Computed values

La3PTe2 in Immm, #71 | r2SCAN+rVV10 | unscreened plasma energy of free electrons: 3.90 eV | least unscreened plasma energy over polarisations: 2.91 eV | lowest plasmon: 1.53 eV | width of clear window above plasmon: 0.00 eV | sunlight absorbed by an opaque piece: 61 % | daylight through a 10 nm film: 71 %
NbV4W in F-43m, #216 | r²SCAN | unscreened plasma energy of free electrons: 3.41 eV | lowest plasmon: 21.23 eV | sunlight absorbed by an opaque piece: 39 % | daylight through a 10 nm film: 10 % | mean interband ε2 from 800 to 2500 nm: 41
C24H12Cl4N4O2S8 in P-1, #2 | r2SCAN+rVV10 | unscreened plasma energy of free electrons: 1.02 eV | least unscreened plasma energy over polarisations: 0.05 eV | lowest plasmon: 0.91 eV | interband onset: 1.27 eV | width of clear window above plasmon: 0.36 eV | sunlight absorbed by an opaque piece: 82 %
CuPZn in P3m1, #156 | r²SCAN | unscreened plasma energy of free electrons: 3.94 eV | least unscreened plasma energy over polarisations: 2.98 eV | lowest plasmon: 1.08 eV | width of clear window above plasmon: 0.07 eV | sunlight absorbed by an opaque piece: 56 % | daylight through a 10 nm film: 27 %
CsMo3Se3 in P6_3/m, #176 | r2SCAN+rVV10 | unscreened plasma energy of free electrons: 1.67 eV | least unscreened plasma energy over polarisations: 0.01 eV | lowest plasmon: 0.79 eV | interband onset: 1.96 eV | width of clear window above plasmon: 1.17 eV | sunlight absorbed by an opaque piece: 66 %
HoNiSi2 in Cmcm, #63 | r²SCAN | unscreened plasma energy of free electrons: 4.86 eV | least unscreened plasma energy over polarisations: 3.95 eV | lowest plasmon: 17.33 eV | sunlight absorbed by an opaque piece: 46 % | daylight through a 10 nm film: 26 % | width of hyperbolic range: 0.00 eV
AuBa2Ge3 in Fmmm, #69 | r²SCAN | unscreened plasma energy of free electrons: 1.48 eV | least unscreened plasma energy over polarisations: 1.05 eV | lowest plasmon: 11.12 eV | sunlight absorbed by an opaque piece: 56 % | daylight through a 10 nm film: 33 % | width of hyperbolic range: 0.00 eV
AlScZr in P4/nmm, #129 | r²SCAN | unscreened plasma energy of free electrons: 3.15 eV | least unscreened plasma energy over polarisations: 1.83 eV | lowest plasmon: 15.07 eV | plasmonic quality −ε1/ε2 at 633 nm: 0.06 | sunlight absorbed by an opaque piece: 42 % | daylight through a 10 nm film: 26 %